Computed values

compound; space group; theory; energy of formation [eV per atom]
SnGeSi6; R3m; LDA; 0.1